Computed values

[r²SCAN with HSE06's shift] amorphous (SiO2)0.697(Al2O3)0.124(CaO)0.18 (remark: a learned potential made the glass): computed Tauc-plot optical bandgap = 6.88 eV, index of refraction at 633 nm = 1.557